1. orthorhombic Ca2 Ge1 Zn3 (space group Fmmm, no. 69): r2SCAN meta-GGA ε′(633 nm) -4.4, imaginary dielectric function ε_2(633 nm) 20
2. monoclinic Ac2 Fe1 Mg1 O6 (space group C2/m, no. 12): HSE06 hybrid DFT largest absolute integrated magnetization in any Fe atomic sphere 3.30 Bohr magnetons, largest absolute integrated magnetization in any O atomic sphere 0.12 Bohr magnetons
3. orthorhombic Au1 Cs2 S4 V1 (space group Fddd, no. 70): r2SCAN+rVV10 E_above_hull 16 meV/atom, cohesive energy 3.94 eV atom⁻¹, density 4.55 g cm⁻³, formation energy with SOC -1.111 eV atom⁻¹
4. cubic Al1 Mg1 Sc1 Y1 (space group F-43m, no. 216): r2SCAN meta-GGA E_f -0.30 eV atom⁻¹
5. tetragonal Al1 Pd6 Te1 (space group P4/mmm, no. 123): r2SCAN meta-GGA calculated SOC-corrected band gap 0.00 eV
6. orthorhombic Cu5 La1 P3 (space group Cmcm, no. 63): r2SCAN meta-GGA cell volume per atom 14.9 Å3/atom
7. LaMgCrSnO6 (space group Pc): HSE06 hybrid DFT calculated E_gap 4.09 eV
8. orthorhombic Cr1 Cu1 Se3 Sr1 (space group Cmcm, no. 63): r2SCAN meta-GGA DOS at the Fermi level 0.055 per eV per atom
9. orthorhombic Au1 Ga4 Sr1 (space group Cmcm, no. 63): r2SCAN meta-GGA ε_2 at 3 eV excluding the intraband (Drude) term 12, ε_2 at 5 eV excluding the intraband (Drude) term 4.6
10. tetragonal Ga3 Ni12 Sn1 (space group P4/mmm, no. 123): r2SCAN meta-GGA magnetic moment per atom 0.20 μB per atom
11. monoclinic Cl6 K1 Ta1 (space group C2/c, no. 15): r2SCAN+rVV10 C46 -2.7 GPa
12. tetragonal Cu2 Si1 Te4 (space group P-42m, no. 111): r2SCAN+rVV10 Fermi-level density of states g(E_F) in the presence of SOC 0.57 per eV per atom